Calculated properties

When Y2Au2Al (space group Cmmm) is calculated with PBEsol, the lowest optical phonon at the zone centre (negative if imaginary) is 70.35 cm⁻¹.
We ran rVV10 on ZrMo2O8 (space group P-3m1) and found that its lowest optical phonon at the zone centre (negative if imaginary) is 19.88 cm⁻¹.
When monoclinic Zn2CdMgBa2Se6 (space group C2/m) ((010) plane strained biaxially by -1.6%) is calculated with PBEsol, the lowest optical phonon at the zone centre (negative if imaginary) is 39.67 cm⁻¹, the mean electronic relative permittivity is 7.247 and the long-wavelength refractive index (mean over directions) is 2.692.
When orthorhombic rhodium gallium sulfide RhGaS (space group Pmn21) (under uniaxial strain of +2% in the [010] direction, other dimensions fixed) is calculated with HSE06, the lowest optical phonon at the zone centre (negative if imaginary) is 84.15 cm⁻¹.
We ran PBEsol on tetragonal copper silicide Cu2Si (space group P4/nmm) and found that its lowest optical phonon at the zone centre (negative if imaginary) is 89.79 cm⁻¹.
When tetragonal CuHfSiP (space group P4/nmm) is calculated with PBEsol, the lowest optical phonon at the zone centre (negative if imaginary) is 94.10 cm⁻¹, the resistivity from phonons at 300 K (in the basal plane) is 11.25 μΩ cm, the resistivity from phonons at 300 K (along c) is 35.98 μΩ cm, the electron-phonon coupling constant λ is 0.155 and the electrons' mean free path at 300 K is 21.38 nm.
When tetragonal In2ZnSiN4 (space group I-42m) (cell parameters taken from ZnIn2GeN4) is calculated with PBEsol, the lowest optical phonon at the zone centre (negative if imaginary) is 136.5 cm⁻¹.
We ran r2SCAN+D3(BJ) on tetragonal magnesium cadmium zinc oxide Mg2CdZnO4 (space group I-42m) ((001) plane strained biaxially by +0.8%) and found that its lowest optical phonon at the zone centre (negative if imaginary) is 129.3 cm⁻¹, its mean electronic relative permittivity is 3.684 and its long-wavelength refractive index (mean over directions) is 1.919.
We ran optPBE-vdW on tetragonal Sc-Ag-Ga compound Sc3AgGa2 (space group P4/mmm) and found that its lowest optical phonon at the zone centre (negative if imaginary) is 82.07 cm⁻¹.
We ran r²SCAN on Zr2SSeTe2 (space group Imm2) and found that its lowest optical phonon at the zone centre (negative if imaginary) is 17.82 cm⁻¹.
When tetragonal scandium palladium silicide ScPd2Si2 (space group I4/mmm) is calculated with SevenNet-l3i5 (machine-learned potential), the lowest optical phonon at the zone centre (negative if imaginary) is 100.2 cm⁻¹.
When RbAlMo2O8 (space group P-3m1) is calculated with PBEsol, the lowest optical phonon at the zone centre (negative if imaginary) is 23.99 cm⁻¹, the mean electronic relative permittivity is 3.009, the long-wavelength refractive index (mean over directions) is 1.734 and the birefringence (extraordinary less ordinary index) is -0.045.